Computed values

| formula | symmetry | functional | lowest optical phonon at the zone centre (negative if imaginary) [cm⁻¹] |
|---|---|---|---|
| HfAuNiZn | F-43m | HSE06 | 68.37 |